Simulation summary

Calculations on rubidium potassium silver antimonide (RbK₃Ag₂Sb₂) in Pm with TPSSh yield a calculated widest gap near the Fermi level of 1.646 eV and a calculated gap between filled and empty levels of 1.646 eV.
When Ta2O5 (phase not stated) is measured, the band gap is 4.0 eV (n-type). With DFT-HSE06, we obtain for a gallium dopant on a tantalum site in B-tantalum(V) oxide in C2/c (8.33% Ga substitution) a calculated widest gap near the Fermi level of 2.049 eV, a calculated gap between filled and empty levels of 2.049 eV, a net spin moment of the cell of 2 μB and a largest spin moment on one atom of 0.816 μB.
With r2SCAN+D3(BJ), we obtain for a phosphorus dopant on an oxygen site in Sr₂OBr₂ in Ibam (1 of 6 replaced) a calculated widest gap near the Fermi level of 1.399 eV and a calculated gap between filled and empty levels of 0.825 eV.
Calculations on indium gallium aluminum nitride (InGa₄Al₃N₈) in Pm with DFT (LDA) yield a calculated widest gap near the Fermi level of 2.080 eV and a calculated gap between filled and empty levels of 2.080 eV.
With DFT-HSE06, we obtain for cesium lithium manganese hydride (Cs₂LiMnH₆) in P3̄ (remark: doubtful) a calculated widest gap near the Fermi level of 2.812 eV.
Calculations on W substituting for Nb in NaBaHfNbO6 in F-43m (1 in 4) with DFT-HSE06 yield a calculated widest gap near the Fermi level of 3.386 eV and a calculated gap between filled and empty levels of 0.000 eV.
When InGaO3 (β-Ga2O3 type, C2/m) is measured, the band gap is 3.3 eV (approximate). With DD-PBE0, we obtain for hexagonal InGaO₃ a calculated widest gap near the Fermi level of 3.922 eV and a calculated gap between filled and empty levels of 3.922 eV.
Calculations on a neutral hydrogen vacancy defect in CuH₃NCl in I2₁3 (supercell of 48 atoms) with DFT-PBEsol yield a calculated widest gap near the Fermi level of 2.115 eV and a calculated gap between filled and empty levels of 0.082 eV.
Calculations on a tellurium dopant on a polonium site in Cs₂PoCl₂Br₄ in I4/mmm (1 of 4 replaced) with DFT-HSE06 yield a calculated widest gap near the Fermi level of 3.131 eV and a calculated gap between filled and empty levels of 3.131 eV.
With DFT-HSE06, we obtain for neutral interstitial hydrogen in In₇P₅Sb₂ in P1 (supercell of 28 atoms) a calculated widest gap near the Fermi level of 0.523 eV and a calculated gap between filled and empty levels of 0.000 eV.
Calculations on indium gallium aluminum nitride (In₄Ga₃AlN₈) in Cmm2 with DFT-HSE06 yield a calculated widest gap near the Fermi level of 1.739 eV and a calculated gap between filled and empty levels of 1.739 eV.
In experiments on undoped ZnTiO3 (R-3), the band gap is 3.1 eV. With r2SCAN+rVV10, we obtain for a rhenium dopant on a titanium site in LiNbO3-type zinc metatitanate (1 of 8 replaced) a calculated widest gap near the Fermi level of 1.535 eV and a calculated gap between filled and empty levels of 1.239 eV.
Calculations on Re substituting for Ta in Sr2ScTaO6 in C2/m (1 in 4) with DD-r2SCANH (remark: doubtful) yield a calculated widest gap near the Fermi level of 2.395 eV.
Measurements on TiO2 (phase not stated) find a band gap of 3.1 eV (approximate). Calculations on ramsdellite-type titania with DFT-HSE06 yield a calculated widest gap near the Fermi level of 4.143 eV and a calculated gap between filled and empty levels of 4.143 eV.
Calculations on a neutral selenium-on-sulfur antisite (site 2 of 5) in Cd₂Zn₆S₅Se₃ in P3m1 (supercell of 48 atoms) with DFT-HSE06 yield a calculated widest gap near the Fermi level of 1.867 eV and a calculated gap between filled and empty levels of 1.867 eV.
Calculations on a neutral calcium vacancy defect in CaCu₂SiS₄ in I4̄2m (supercell of 32 atoms) with DFT-PBEsol yield a calculated widest gap near the Fermi level of 1.889 eV and a calculated gap between filled and empty levels of 0.000 eV.
Calculations on a neutral Li interstitial in NiTeO4 in Imma (24-atom cell) with DFT-r2SCAN (remark: not the ground state; doubtful: the moment doesn't fit the electron count, so bands are partly filled on this k-mesh) yield a calculated widest gap near the Fermi level of 0.716 eV and a calculated gap between filled and empty levels of 0.000 eV.
With DFT-r2SCAN, we obtain for SnPtO4 in I41md a calculated widest gap near the Fermi level of 1.257 eV and a calculated gap between filled and empty levels of 1.257 eV.
Experiment gives SiO2 (phase not stated) a band gap of 9.0 eV (300 K). Calculations on silicon dioxide (SiO₂) in C2 with DFT-HSE06 yield a calculated widest gap near the Fermi level of 7.570 eV and a calculated gap between filled and empty levels of 7.570 eV.
With DSH, we obtain for Ag₂Al₂S₃Se in C2 a calculated widest gap near the Fermi level of 3.594 eV and a calculated gap between filled and empty levels of 3.594 eV.
With DFT-HSE06, we obtain for AcZnPO in R3̄m a calculated widest gap near the Fermi level of 1.734 eV and a calculated gap between filled and empty levels of 1.734 eV.
With WC, we obtain for rubidium chlorochromate (RbCrO₃Cl) in P2₁/c a calculated widest gap near the Fermi level of 2.733 eV and a calculated gap between filled and empty levels of 2.733 eV.
In experiments on undoped InSb (cubic, F-43m), the band gap is 0.18 eV (300 K). With r2SCAN50, we obtain for Bi substituting for Sb in zinc-blende InSb in F-43m (1 in 16) a calculated widest gap near the Fermi level of 2.280 eV and a calculated gap between filled and empty levels of 2.280 eV.
Calculations on RaAg2SnSe4 in I222 with DD-r2SCANH yield a calculated widest gap near the Fermi level of 1.476 eV and a calculated gap between filled and empty levels of 1.476 eV.